Simulation summary

Si (Fd-3m) with As on 3.12% of the Si sites (1.5×10²¹ cm⁻³) (periodic array of neutral dopants, at the undoped r2SCAN lattice, no spin-orbit coupling) was studied in r²SCAN (remark: not checked against measurements), where its Fermi level above the conduction band edge (undoped host with as many electrons in rigid bands) equals 0.349 eV and its density of states at the Fermi level (undoped host with as many electrons in rigid bands) equals 7.8e+21 per eV per cm³.

BaCu6As2 (space group P4/mmm) (r2SCAN structure) was studied in r²SCAN, where its ballistic conductance per area (across the (001) plane) equals 0.318 ×10¹⁵ S/m², its ballistic conductance per area (across the (100) plane) equals 0.434 ×10¹⁵ S/m², its ballistic conductance per area (across the (110) plane) equals 0.485 ×10¹⁵ S/m², its ballistic conductance per area (across the (101) plane) equals 0.445 ×10¹⁵ S/m² and its ballistic conductance per area (across the (111) plane) equals 0.482 ×10¹⁵ S/m².

A Mo_Al center in α-Al2O3 (space group R-3c, No. 167) (charge +3, atom: Al with 6 O at 1.79 to 2.10 Å, 2.8 Å from the defect) was studied in HSE06 ΔSCF on r²SCAN geometries (remark: such values missed their lab check, which had only other elements), where its core-level Al 2p binding-energy shift (relative to the perfect crystal) equals 1.52 eV.

Within PBE0-D4//rev-vdW-DF2, solid Mo(C2HF2N)(CO)5 (C2HF2N has SMILES [C-]#[N+]C(F)F) (P-1 molecular solid, 2 f.u. in each primitive cell, hypothetical packing borrowed from the analogous chromium compound) (remark: the same calculation in rev-vdW-DF2 missed its lab check on differences between like compounds) is found to have a static sublimation energy (no vibrations) of 86.3 kJ/mol, a sublimation enthalpy at 298 K of 80.5 kJ/mol and a D4 dispersion part of the static sublimation energy of 90.3 kJ/mol.

Within rev-vdW-DF2, HNEt2 adsorbed on bare CoSi2(111), ending in a Si-Co-Si trilayer (molecularly adsorbed at 0.91 per nm²) (remark: not checked against measurements) is found to have an adsorption energy (negative if bound) of -1.35 eV.

Within LAK, MnP-type PdSi (remark: not checked against measurements) is found to have a product ρλ of resistivity and mean free path (constant mean free path, along a) of 10.8 ×10⁻¹⁶ Ω m², a product ρλ of resistivity and mean free path (constant mean free path, along b) of 15.3 ×10⁻¹⁶ Ω m², a product ρλ of resistivity and mean free path (constant mean free path, along c) of 16.3 ×10⁻¹⁶ Ω m² and a product ρλ of resistivity and mean free path (constant mean free path, averaged over directions) of 13.7 ×10⁻¹⁶ Ω m².

An O atom (bonded to 4 Zn; 3.16 Å from the defect) at an O vacancy holding one H (charge -1; as H on metal; the missing O was bonded to 1 In and 3 Zn; nearest metals In at 1.4 Å, Zn at 1.8 Å, Zn at 2.1 Å, Zn at 2.7 Å and Zn at 3.3 Å) in amorphous In-Zn oxide (In:Zn = 1:3) was studied in r²SCAN (remark: not checked against measurements; a learned potential made the glass; it may ionize in a larger cell; metals trap two of the electrons, and in HSE06 such forms are almost never as stable as charge +1; without the cell's charged background, about 0.2 eV higher per unit of positive charge; with the core hole its sign may differ), where its initial-state O 1s binding-energy shift (relative to its element's mean in the defect-free film) equals -0.21 eV and its initial-state O 1s binding-energy shift (relative to the same atom without the defect) equals 0.10 eV.

Within r²SCAN, the 96 O atoms in InGaZnO4 in the amorphous state (no defects, quench #2) (remark: not checked against measurements; a learned potential made the glass) is found to have a mean initial-state O 1s binding-energy shift (of the 9 bonded to 2 Ga and 1 Zn, relative to the mean of all) of -0.04 eV, a mean initial-state O 1s binding-energy shift (of the 5 bonded to 1 Ga and 2 Zn, relative to the mean of all) of -0.16 eV, a mean initial-state O 1s binding-energy shift (of the 6 bonded to 2 In and 1 Ga, relative to the mean of all) of -0.13 eV, a mean initial-state O 1s binding-energy shift (of the 12 bonded to 2 In, 1 Ga and 1 Zn, relative to the mean of all) of 0.29 eV, a mean initial-state O 1s binding-energy shift (of the 5 bonded to 2 In and 1 Zn, relative to the mean of all) of -0.47 eV and a mean initial-state O 1s binding-energy shift (of the 3 bonded to 3 In, relative to the mean of all) of -0.23 eV.

The reaction Si-O + H2 → Si-H + H-O of one molecule with one Si-O bond in fluorinated silica glass (SiOF) at 7 at.% F (simulated as Si36F8O68) (scission of a representative 1.62 Å bond, with 4 O around the attacked silicon and 2 Si subtending 128° at the leaving oxygen) was studied in rev-vdW-DF2 on r²SCAN+rVV10 geometries (remark: the same calculation in r2SCAN+rVV10 missed its lab check on reaction energies; the glass is a bond-switching model), where its reaction energy (from the free gas and the empty glass, negative if favourable) equals 1.10 eV.

Within r²SCAN+rVV10, the reaction Mo(cht)(CO)3 → C10H7MoO3* + H* (by C-H scission; Mo(cht)(CO)3 = tricarbonyl(cycloheptatriene)molybdenum) on bare Cu(111) surface (in-plane cell area 0.88 nm²) (remark: crowded by its periodic images) is found to have a C-H distance at the transition state (a bond that the reaction breaks) of 1.56 Å, a lower bound on the transition state's imaginary frequency of 980 cm-1 and a zero-point correction to the transition-state energy (relative to the separated reactants) of -0.28 eV.

the gas-phase reaction cyclo[C(CH2CH3)CH2CH2CH2CH2CH] → cyclo[C(CH2)CH2CH2CH2CH2CH] + CH3 was studied in PBE0-D3(BJ), where its reaction enthalpy at 298 K equals 304.6 kJ/mol and its reaction entropy at 298 K and 1 bar equals 169 J/(mol K).

fluorine atom bound to the bare niobium(110) surface (surface concentration 0.81E14 cm-2) was studied in vdW-DF2, where its shortest bond from adsorbate F to surface Nb equals 2.30 Å.

wurtzite GaN doped with 41.7% Y on the cation sites (zero pressure, single Ga28Y20N48 SQS realization, uniform (no nucleation or domain walls) switching through the layered hexagonal structure) was studied in r²SCAN+rVV10, where its spontaneous polarization (half the charge switched along c) equals 99.4 μC/cm², its mean travel of the anions relative to the cations equals 1.128 Å and its effective charge of an anion over its travel equals -3.03 e.

a-Ga2O3:O_i (Fermi level at the CBM, chemical potential set by ½O2, site forming a peroxide-type O–O dimer in the 0 charge state, with Ga neighbors at 1.97 and 1.98 Å from one atom and 1.94 and 1.95 Å from the other) was studied in DD-PBE0 (remark: a learned potential made the glass; not checked against measurements, and a related check on crystals missed; a single hole may be bound too weakly; one site in one model), where its formation energy (charge -1) equals -0.85 eV.

the dissociation of MoO((CH3)3CN)* into Mo((CH3)3CN)* and O* on the Mo(110) surface was studied in rev-vdW-DF2 (remark: this method missed its lab check; a ligand is bound by another atom than usual; the saddle has no imaginary mode on a rigid slab; the barrier may be too low, as DFT didn't follow the whole path; an earlier saddle may be higher), where its activation barrier from the adsorbed reactant equals 0.48 eV.

Within DD-r²SCAN, an Ir_In center in bixbyite In2O3 (space group Ia-3, No. 206) (ground-state configuration in each charge state) (remark: not checked against measurements) is found to have a relaxation volume (charge +1, Fermi level at the valence band top) of -5.3 Å³ and a relaxation volume (charge +1, Fermi level at the conduction band bottom) of 0.4 Å³.

amorphous-phase Ru20Si80 (formed by rapid cooling of the melt) was studied in PBEsol (remark: not fully relaxed; a learned potential made the glass), where its density equals 4.61 g/cm³.

Within r²SCAN, an In atom (bonded to 6 O; 3.96 Å from the defect) at an O vacancy holding one H (charge +1; as H on metal; the missing O was bonded to 2 In and 2 Ga; nearest metals Ga at 1.8 Å, Ga at 2.0 Å, In at 2.3 Å, In at 2.4 Å and Ga at 3.4 Å) in amorphous indium gallium zinc oxide with an atomic ratio of In:Ga:Zn = 4:1:1 (remark: such values missed their lab check, which had only other elements; a learned potential made the glass) is found to have a quadrupole coupling C_Q of ¹¹⁵In of 208 MHz and a field-gradient asymmetry η of 0.86.

Within PBE0-D3(BJ), the gas-phase reaction SbMe2(NEtMe) → SbMe2 + NEtMe (remark: not checked against measurements) is found to have a bond dissociation enthalpy at 298 K of 207.8 kJ/mol and a reaction entropy at 298 K and 1 bar of 189 J/(mol K).

Within rev-vdW-DF2, Ru(CH2CHCHCH2) adsorbed on the Ru (10-11) facet is found to have a shortest bond from adsorbate Ru to surface Ru of 2.40 Å, a shortest bond from adsorbate C to surface Ru of 2.17 Å, a longest C-C bond length within the adsorbate of 1.45 Å and a Ru-C bond length within the adsorbate of 2.12 Å.

Within r²SCAN, a free-standing (100) slab, 1.16 nm thick, of Ir (space group Fm-3m, No. 225) (slab of 6 atomic layers, ordered O adlayer (6.7 atoms/nm²) on the top surface) is found to have a density of states at the Fermi level (per atom of the conductor) of 1.06 states/(eV atom).

Within ωB97M(2)//PBE0-D3(BJ), the gas-phase reaction HfCl3I → HfCl2I + Cl (remark: not checked against measurements) is found to have a bond dissociation enthalpy at 298 K of 503.0 kJ/mol.

the reaction Al(Me-amd)* → Al* + Me-amd* on Al-terminated RuAl(100) (Me-amd: N,N'-dimethylacetamidinate) was studied in harmonic transition-state theory on RPBE//rev-vdW-DF2, where its log10 of the forward rate constant in s⁻¹ (200 °C) equals 13.0, its log10 of the forward rate constant in s⁻¹ (300 °C) equals 13.1, its log10 of the forward rate constant in s⁻¹ (400 °C) equals 13.1 and its log10 of the backward rate constant in s⁻¹ (300 °C, per site at unit coverages) equals 6.5.

A N_C-H_i pair in cubic diamond (C) (ground-state configuration in each charge state) was studied in DD-r²SCAN, where its lowest principal value of the elastic dipole (positive if it expands the crystal) (charge +1, Fermi level at the valence band top) equals 2.1 eV, its middle principal value of the elastic dipole (positive if it expands the crystal) (charge +1, Fermi level at the valence band top) equals 2.1 eV and its highest principal value of the elastic dipole (positive if it expands the crystal) (charge +1, Fermi level at the valence band top) equals 35.4 eV.

the gas-phase reaction [WOCl4]2 → 2 WOCl4 was studied in a collision-limit estimate on PBE0-D3(BJ) (remark: not checked against measurements; at the collision or kT/h limit), where its log10 of an upper bound on the high-pressure rate constant in s⁻¹ (200 °C) equals 13.0.

A V_Co center in α-Co was studied in RPBE (remark: this method missed its lab check), where its change in formation energy at a hydrostatic volume change of -1.5% equals -61 meV, its change in formation energy at a hydrostatic volume change of +1.5% equals 53 meV, its change in formation energy at -2% biaxial strain in the (001) plane equals -174 meV, its change in formation energy at +2% biaxial strain in the (001) plane equals 81 meV, its change in formation energy at -1% strain under uniaxial stress along [100] equals -24 meV and its change in formation energy at +1% strain under uniaxial stress along [100] equals 13 meV.

Within harmonic transition-state theory on r²SCAN+rVV10//rev-vdW-DF2, the reaction Al(N(CH3)2)2* → Al(N(CH3)2)* + N(CH3)2* on Al-terminated Al3Ti(110) (remark: the same calculation in rev-vdW-DF2 missed its lab check on barriers) is found to have a log10 of the forward rate constant in s⁻¹ (200 °C) of 0.4, a log10 of the forward rate constant in s⁻¹ (300 °C) of 2.8, a log10 of the forward rate constant in s⁻¹ (400 °C) of 4.4 and a log10 of the backward rate constant in s⁻¹ (300 °C, per site at unit coverages) of 8.3.

Within transition-state theory on ωB97M-V//r²SCAN+rVV10, the reaction O-MoOCl3* + H2O → O-MoOCl2(OH)* + HCl (co-reactant's ligand exchange; following O-H* + MoOCl4 → O-MoOCl3* + HCl; the grafted Mo is bonded to one O of the surface) on α-cristobalite SiO2(101) with 4.9 single silanols per nm² (1.63 nm² cell) (remark: r2SCAN+rVV10 missed its lab check on barriers; the products lie above the transition state) is found to have a log10 of the rate of crossing the barrier in s⁻¹ (from the gas at 1 Torr, per free site, 100 °C) of 3.5, a log10 of the rate of crossing the barrier in s⁻¹ (from the gas at 1 Torr, per free site, 200 °C) of 3.0, a log10 of the rate of crossing the barrier in s⁻¹ (from the gas at 1 Torr, per free site, 300 °C) of 2.7, a log10 of the rate of crossing the barrier in s⁻¹ (from the gas at 1 Torr, per free site, 400 °C) of 2.4, a log10 of the rate constant of crossing the barrier in s⁻¹ (from the adsorbed state, 100 °C) of 3.6 and a log10 of the rate constant of crossing the barrier in s⁻¹ (from the adsorbed state, 200 °C) of 5.4.

Within transition-state theory on PBE0-D3(BJ), the gas-phase reaction Ni(dmap)2 + H2 → NiH(dmap) + Hdmap (dmap: 1-dimethylamino-2-propoxo) (remark: not checked against measurements; the saddle lies below the separated products; a ground state's spin is unsure; the products need a change of spin; oxidative addition wasn't searched) is found to have a log10 of the rate per molecule in s⁻¹ under 100 Pa of the co-reactant (200 °C) of -7.7, a log10 of the rate per molecule in s⁻¹ under 100 Pa of the co-reactant (300 °C) of -5.6 and a log10 of the rate per molecule in s⁻¹ under 100 Pa of the co-reactant (400 °C) of -4.2.

gas-phase InCl2⁺ production via e⁻ + InCl2(OSiH3) → InCl2⁺ + SiH3O + 2e⁻ was studied in CCSD(T)//ωB97X-D3(BJ) (remark: not checked against measurements), where its thermochemical threshold energy at 0 K equals 11.93 eV.

Within transition-state theory on optB88-vdW//r²SCAN+rVV10, the reaction AlMe3 → AlMe2* + Me* (AlMe3 = trimethylaluminium) at a full inhibitor layer of (dimethylamino)trimethylsilane (bound by SiMe3(NMe2) → SiC5H14N* + ½ H2; 2.0 per nm²), less one molecule per cell, on bare W(110) (1.48 nm² cell, gas at 10 Pa) (remark: not checked against measurements; the product can fall back, so it assumes a further step that takes 1 s; with estimated vibrations) is found to have a log10 of the net rate per site in s⁻¹, ignoring competing reactions (150 °C) of 4.2, a log10 of the net rate per site in s⁻¹, ignoring competing reactions (250 °C) of 3.6 and a log10 of the net rate per site in s⁻¹, ignoring competing reactions (350 °C) of 2.7.

An O atom (bonded to 3 Ga; 1.87 Å from the defect) at interstitial H (charge +1; as a hydroxyl; nearest metals Ga at 2.4 Å, Ga at 2.4 Å, Ga at 2.7 Å, Ga at 2.8 Å and Ga at 3.2 Å) in amorphous indium gallium zinc oxide with an atomic ratio of In:Ga:Zn = 1:2:1 was studied in r²SCAN (remark: such values missed their lab check; a learned potential made the glass; includes a lasting rearrangement of the glass; the sign means little, as η is near 1), where its quadrupole coupling C_Q of ¹⁷O equals -4.72 MHz and its field-gradient asymmetry η equals 0.91.